First-principles data

Experimentally, Bi2Te3 (R-3m) has an ionisation energy of 5.3 eV (photoemission threshold). vdW-DF-cx predicts that a freestanding sheet of rhombohedral Bi2Te3 (R-3m, #166) (3-layer) has a valence band maximum below the vacuum level of 5.02 eV. DFT-PBE predicts that an antimony-for-titanium substitution (SbTi) in brookite TiO2 (substitution level 1/16) (remark: doubtful) has a net spin magnetization integrated over the cell of 0.458 Bohr magnetons and a maximum local spin moment of 0.038 Bohr magnetons. r2SCAN+D3(BJ) gives the (110) surface of fluorite CdF2 (Fm-3m) (21.0 Å film) a specific surface energy of 0.82 J m⁻². DFT-PBEsol predicts that hexagonal RbKBa6 (P-6m2, #187) has a bulk modulus of 7 GPa. DFT (LDA) predicts that the (010) surface plane of orthorhombic CrWB2 (Amm2, #38) (t_film = 7.6 Å) (remark: doubtful) has an average nearest-neighbor distance of 1.973 Å, a geometric slab thickness excluding atomic radii of 6.012 Å and a shortest interatomic distance d_min of 1.724 Å. DFT-r2SCAN gives tetragonal TiNbO4 (I-4m2, #119) (remark: doubtful) an electronic density of states near the Fermi level (within about 0.4 eV) of 0.391 states/eV per atom and a spin polarisation near the Fermi level of 65.49 %. In experiments on bulk TeO2 (P41212), the optical gap is 3.5 eV. HSE06@PBE gives the (010) surface plane of γ-TeO2 (t_film = 10.2 Å) a calculated energy gap of 4.14 eV. DFT-r2SCAN gives monoclinic Al2InGa3Sb6 (Cm, #8) a directional harmonic mean hole mass ⟨1/mh*⟩⁻¹ of 0.085 mₑ. In experiments on bulk PtGe (B31, Pnma), the band gap is 0 eV (a metal, no gap). DFT-PBE predicts that the (001) surface plane of MnP-type PtGe (Pnma, #62) (t_film = 9.3 Å) has a calculated energy gap of 0.00 eV. PET-OMat-S+D3(BJ) (machine-learned potential) gives a bromine-for-chlorine substitution (BrCl) in tetragonal Cs2AgSbCl6 (I4/mmm, #139) (substitution level 1/18) a substitution energy E_sub of 0.40 eV. HSE06@PBE gives rhombohedral HfHgO3 (R32, #155) a calculated energy gap of 1.60 eV. revPBE gives the (001) surface plane of monoclinic Nb2WMo2 (C2/m, #12) (t_film = 8.2 Å) an electronic density of states near the Fermi level (within about 0.2 eV) of 1.030 states/eV per atom. DFT-PBEsol gives tetragonal CoCuAl4 (P4/mmm, #123) an electronic density of states near the Fermi level (within about 0.4 eV) of 0.455 states/eV per atom. DFT (LDA) predicts that a (001) slab of BaPtSi (≈10-Å-thick layer with the outermost Pt substituted by Ag, indices in the ordered crystal's lattice basis) has an electronic density of states near the Fermi level (within about 0.2 eV) of 0.461 states/eV per atom. SevenNet-0 (machine-learned potential) gives the (100) surface plane of rutile RuO2 (t_film = 4.5 Å) a specific surface energy of 1.30 J m⁻². PET-OMat-S (machine-learned potential) predicts that a lead-for-gallium substitution (PbGa) in cubic Nb6AlGa (Pm-3, #200) (substitution level 1/4) has a substitution energy E_sub of 1.08 eV. DFT (LDA) gives a freestanding sheet of CdCl2-type MgCl2 (4-layer) a cleavage energy Ecl of 0.20 J m⁻². DFT-PBE gives a neutral Mg vacancy (8-fold site) in Sr3Zr3Mg2 (P-4m2) (32-atom cell, from the pure elements) an E_form of 1.20 eV. PBE+D3(BJ) predicts that a freestanding sheet of trigonal MoSTe (P3m1, #156) (3-layer) (remark: doubtful) has a vacuum work function of 3.61 eV. MACE-MPA-0 (machine-learned potential) gives a neutral sodium vacancy (VNa) (10-fold site) in rhombohedral Na4HgP2 (R-3m, #166) (28-atom simulation cell, with respect to the elemental phases) an E_form of 1.20 eV. DFT-PBEsol predicts that a freestanding sheet of Hf2ZrSeS5 (remark: doubtful: the cell and its end members may not have kept one structure) has an alloy formation energy referenced to the corresponding Hf2ZrSe6 and Hf2ZrS6 sheets of -0.404 meV/atom. PBE+D3(BJ) gives the (001) surface plane of perovskite LaLuO3 (t_film = 8.7 Å) a CBM depth below vacuum of 1.68 eV. DFT-PBE gives a neutral boron interstitial defect (B_i) in tetragonal IrCuAl4 (I422, #97) (24-atom simulation cell, with respect to the elemental phases) an E_form of 0.78 eV. DFT-r2SCAN gives the (010) surface plane of orthorhombic LiNb2O5 (Pmmn, #59) (t_film = 12.1 Å) a vacuum work function of 3.14 eV.